According to HSE06, substitutional Ag on the Au site in trigonal Pt3Au2 (P-3m1) (1 in 14) has a density of states within about 0.4 eV of the Fermi level of 0.644 states/eV per atom.
According to r2SCAN, hexagonal LaPt6Ga4 (P-6m2) has a density of states within about 0.4 eV of the Fermi level of 0.394 states/eV per atom.
At the r2SCAN level, orthorhombic Ti4GeN2O (Amm2) shows a density of states within about 0.4 eV of the Fermi level of 0.491 states/eV per atom.
At the HSE06 level, hexagonal Ni3AuIn2 (P-6m2) shows a density of states within about 0.4 eV of the Fermi level of 0.391 states/eV per atom.